Calculated properties

When an O atom (bonded to 3 In; 3.04 Å from the defect) at an O vacancy holding one H (charge -1; as H on metal; the missing O was bonded to 1 In and 2 Ga; nearest metals In at 1.5 Å, Ga at 2.1 Å, Ga at 2.1 Å, In at 3.2 Å and Ga at 3.4 Å) in indium gallium oxide (amorphous, 2 In per 1 Ga) is calculated with HSE06 on r2SCAN geometries (remark: such values missed their lab check; a learned potential made the glass; the structure isn't a minimum in HSE06; it may ionize in a larger cell; metals trap two of the electrons, and in HSE06 such forms are almost never as stable as charge +1), the ¹⁷O quadrupole coupling constant (C_Q) is 4.90 MHz.